InGaZnO₄ in a low-density amorphous state at 5.24 g/cm³, O atom (bonded to 1 In and 2 Ga; 2.86 Å from the defect) at interstitial H (charge -1; as H on metal; nearest metals Zn at 1.6 Å, Zn at 1.7 Å, Ga at 3.0 Å, In at 3.1 Å and Zn at 3.1 Å)
functional: r2SCAN meta-GGA
remark: not checked against measurements; a learned potential made the glass; usually not the lowest form at this charge; includes a lasting rearrangement of the glass; without the cell's charged background, about 0.2 eV higher per unit of positive charge; with the core hole its sign may differ
initial-state O 1s core-level binding energy shift relative to the O average in the defect-free film: -0.47 eV
initial-state O 1s core-level binding energy shift relative to the same atom in the defect-free structure: 0.11 eV

amorphous HfO₂ with a surface OH density of 6.7 nm⁻², Zr atom (bonded to 3 N and 5 C, and to O of the surface) of intact adsorbed ZrCp(NMe2)3, coverage 0.84 per nm²
functional: HSE06 ΔSCF on r²SCAN+rVV10 geometries
remark: its lab check passed, but had no case like this; one small patch, and a learned potential made the glass; its calibration, in a metal, may not carry over; a bond of the surface opens; less sure for a transition metal in a compound
binding energy Eb of the zirconium 3d5/2 level with respect to the vacuum level of the surface without adsorbates (calibrated to one measured line): 185.29 eV

dried amorphous SiO₂ surface with strained, exposed Si and a free OH density of 1.4 nm⁻², intact adsorbed acetylacetone (enol), coverage 0.69 per nm²
functional: r²SCAN on r²SCAN+rVV10 geometries
remark: one small patch, and a learned potential made the glass; the surface is metastable, as it has a lower form; at best metastable, as a reacted form is lower
vacuum level (VL) shift due to the adsorbate, referenced to the adsorbate-free surface: -0.73 eV

copper dialuminide (space group I4/mcm), free-standing (110) nanofilm (thickness 0.99 nm), 9 atomic layers, both faces Al-terminated and cut 1.35 Å above the next Al layer, 300 K, current along [001]
functional: RPBE on rescaled r²SCAN geometries
remark: not checked against measurements
ballistic conductance per width G/W at -0.2 eV relative to the Fermi level: 12.8 G₀/nm
ballistic conductance per width G/W at -0.1 eV relative to the Fermi level: 11.8 G₀/nm
ballistic conductance per width G/W at +0.1 eV relative to the Fermi level: 11.5 G₀/nm
ballistic conductance per width G/W at +0.2 eV relative to the Fermi level: 10.3 G₀/nm

amorphous Si₃N₄ surface terminated with 4.3 NH₂ and 4.3 NH per nm², etch step (*N)3Si(NH2) + HCl(g) → (*N)3SiCl + NH3(g) (HCl replacing NH2), at the Si that starts bonded to N at 1.72, N at 1.75, N at 1.77 and N at 1.77 Å, whose 1.72 Å bond breaks, 1.16 nm² cell
functional: HSE06-D3(BJ)//r²SCAN+rVV10
remark: its edge-sharing tetrahedra may be unusually reactive; one patch of a glass that a learned potential made; one site of one small amorphous model; the surface is metastable, as it has a lower form
calculated gap between the highest occupied and lowest unoccupied levels of the thin slab, surface states included, after the step and loss of any gaseous product: 4.55 eV
slab HOMO energy vs. vacuum after reaction, with any gas-phase product removed: -5.47 eV
position of the slab's lowest empty electronic level after the step and loss of any gaseous product (vacuum level set to zero): -0.92 eV

ruthenium metal (space group P6₃/mmc), Ru-site As at the energy barrier top for 1/3[-12-10] shear on (10-10)
functional: RPBE on r²SCAN geometries
remark: not checked against measurements
ΔE_seg (site adjacent to the fault plane, nearest position, negative = segregation favored): -0.634 eV
ΔE_seg (most favorable site near the fault, negative = segregation favored): -0.793 eV

4H-silicon carbide (space group P6₃mc), F–vacancy complex (Fᵢ–V_Si), 4H polytype, charge -2, spin 1/2, on the quasi-cubic site of Si, about Cs symmetry, nucleus: F with 1 C at 1.42 Å, part of the defect, 2.37 Å from the atom with the most spin
functional: HSE06 hybrid DFT
remark: in a test radical the isotropic part was over 25% off the all-electron value
¹⁹F principal hyperfine coupling constant (smallest in magnitude): 63.7 MHz
middle-magnitude ¹⁹F HFC tensor principal component: 71.8 MHz
¹⁹F hyperfine A-tensor eigenvalue with the largest absolute value: 250 MHz
core spin-polarization component of the ¹⁹F isotropic HFCC: -43.9 MHz

In₃AlAs₄ (space group P-43m), Cu interstitial defect, an ordered alloy
functional: HSE06 hybrid DFT
dNN(Cu–As) at q = +1: 2.56 Å